With DFT-r2SCAN, we obtain for monoclinic ZrTiMn11 (space group Cm) a C46 of -12.7 GPa.

With DFT-r2SCAN, we obtain for orthorhombic Mg3IrCu (space group Cmcm) a C44 of 67.6 GPa, a C55 of 9.0 GPa and a C66 of 68.4 GPa.

With DFT-r2SCAN, we obtain for orthorhombic Fe5NiAl6 (space group Cmmm) a C44 of 106 GPa, a C55 of 113 GPa and a C66 of 103 GPa.

With DFT-r2SCAN, we obtain for orthorhombic Ge(PO4)F (space group Pnma) a C44 of 42.8 GPa, a C55 of 75.6 GPa and a C66 of 59.5 GPa.